According to LAK on r²SCAN geometries, an O atom (bonded to 2 In, 1 Ga and 1 Zn; 2.36 Å from the defect) at an O vacancy holding one H (charge -1; as H on metal; the missing O was bonded to 2 In and 1 Ga; nearest metals Ga at 1.7 Å, In at 1.8 Å, In at 2.2 Å, Ga at 3.3 Å and Zn at 3.5 Å) in amorphous InGaZnO4 (cooled at 3 K/ps) (remark: such values missed their lab check; a learned potential made the glass; it may ionize in a larger cell; metals trap two of the electrons, and in HSE06 such forms are almost never as stable as charge +1) has a ¹⁷O NMR quadrupolar coupling parameter C_Q of 2.09 MHz. According to PBEsol ΔSCF on r²SCAN+rVV10 geometries, a C atom (bonded to 2 H and 2 C; one of 2 alike) of intact adsorbed 3-hexyne on (0001) surface of ruthenium with every fcc hollow occupied by one hydrogen atom (surface coverage 0.99 nm⁻²) (remark: not checked against measurements; at best metastable, as a reacted form is lower; a bond of the surface opens) has a core-level C 1s binding-energy shift (relative to C bonded to 2 H and 2 C in gaseous hexyne, after adding the adsorbate-free surface's work function) of -1.74 eV. According to rev-vdW-DF2, Ti(CH3)(NH2)Cp2 adsorbed on N/Ti-terminated TiN(100) (remark: this method missed its lab check) has a formation energy relative to Ti(s), CH4(g), NH3(g) and H2(g) of 9.17 eV. According to r2SCAN, a Ga atom (bonded to 4 O; 3.44 Å from the defect) at interstitial H (charge -1; as H on metal; nearest metals Zn at 1.6 Å, Zn at 1.7 Å, Zn at 2.9 Å, Ga at 3.0 Å and Zn at 3.2 Å) in amorphous gallium-zinc oxide (1:2 Ga:Zn) (remark: not checked against measurements; a learned potential made the glass; usually not the lowest form at this charge; without the cell's charged background, about 0.2 eV higher per unit of positive charge; with the core hole its sign may differ) has a Ga 1s BE shift (initial state only) vs. mean Ga BE of the defect-free film of 0.34 eV and a defect-induced initial-state shift in the Ga 1s binding energy of the same atom of -0.08 eV. At the HSE06-D3(BJ)//r²SCAN+rVV10 with a ωB97M-V cluster correction level, the reaction O-MoCl4* + BEt3 → O-MoEtCl3* + BEt2Cl (ligand swap with a co-reactant; following O-H* + MoCl5 → O-MoCl4* + HCl; the grafted Mo is bonded to one O of the surface) on SiO2(101) surface (α-cristobalite) bearing 4.9 OH/nm² as single silanols (1.63 nm² slab cell) (remark: not checked against measurements) shows an Ea (relative to the adsorbed state) of 0.80 eV, a ΔE‡ measured from the infinitely separated reactants of 0.36 eV, an energy barrier of the reverse surface reaction, from adsorbed products of 0.82 eV and an overall energy barrier including desorption (largest rise from any state to a later one) of 0.80 eV. At the HSE06 level, Zn at the Si position (Zn_Si) in 4H-SiC (4H polytype, charge 0, spin 1, on the hexagonal site of Si, about Cs symmetry, nucleus: Zn with 4 C at 1.96 to 2.12 Å, part of the defect, 2.12 Å from the atom with the most spin) shows a ⁶⁷Zn electric quadrupole coupling e²qQ/h of -42.9 MHz, an electric field gradient asymmetry parameter of 0.17, a Voronoi atomic spin population ρ of 0.155 electrons, a s-projected spin magnetization within the atom's PAW sphere of -0.017 electrons, a p-projected spin magnetization within the atom's PAW sphere of 0.107 electrons and a d-projected spin magnetization within the atom's PAW sphere of 0.059 electrons. According to r²SCAN+rVV10, wurtzite Al0.75Sc0.25N co-doped with Ca (2.08% of cation sites) and Hf (2.08% of cation sites) (stress-free, one Al34Sc12HfCaN48 SQS, homogeneous ferroelectric reversal along the path through the layered-hexagonal nonpolar reference) has a transition-state volume per cation of 21.81 Å³, an axial ratio c/a at the transition state of 1.288 and a theoretical energy gap (at the transition state) of 2.3 eV. According to scalar-relativistic r²SCAN, a neutral N atom interacting with a neutral Ca atom in vacuum (lowest-energy state found, separate α and β spatial orbitals) (remark: the basis may hold a barely bound electron too tightly) has a difference between the numbers of majority- and minority-spin electrons at 0.5 Å of 1.